[r²SCAN+rVV10] Y2PdTe in R-3m, No. 166: interband imaginary permittivity ε″ at 3 eV = 8.9, interband imaginary permittivity ε″ at 5 eV = 9.6
[r2SCAN] SrPt2B in P6222: interband imaginary permittivity ε″ at 3 eV = 10, interband imaginary permittivity ε″ at 5 eV = 6.1
[r2SCAN] TiPd8 in I4/mmm, No. 139: interband imaginary permittivity ε″ at 3 eV = 16, interband imaginary permittivity ε″ at 5 eV = 5.0
[r2SCAN] CaYIrGa in Amm2: interband imaginary permittivity ε″ at 3 eV = 9.8, interband imaginary permittivity ε″ at 5 eV = 4.9
[r2SCAN] SrCaCuGe3 in Fmmm: interband imaginary permittivity ε″ at 3 eV = 13, interband imaginary permittivity ε″ at 5 eV = 7.3
[r2SCAN] Zr3NbIn2 in Cmmm, No. 65: interband imaginary permittivity ε″ at 0.5 eV = 49, interband imaginary permittivity ε″ at 0.75 eV = 43, interband imaginary permittivity ε″ at 1 eV = 36, interband imaginary permittivity ε″ at 1.25 eV = 29, interband imaginary permittivity ε″ at 1.5 eV = 27, interband imaginary permittivity ε″ at 2 eV = 27
[r2SCAN] NbCo5 in F-43m: interband imaginary permittivity ε″ at 0.5 eV = 133, interband imaginary permittivity ε″ at 0.75 eV = 94, interband imaginary permittivity ε″ at 1 eV = 61, interband imaginary permittivity ε″ at 1.25 eV = 39, interband imaginary permittivity ε″ at 1.5 eV = 31, interband imaginary permittivity ε″ at 2 eV = 22
[r2SCAN] Mg2Pd8Se in Immm, No. 71: interband imaginary permittivity ε″ at 0.5 eV = 59, interband imaginary permittivity ε″ at 0.75 eV = 49, interband imaginary permittivity ε″ at 1 eV = 41, interband imaginary permittivity ε″ at 1.25 eV = 30, interband imaginary permittivity ε″ at 1.5 eV = 23, interband imaginary permittivity ε″ at 2 eV = 18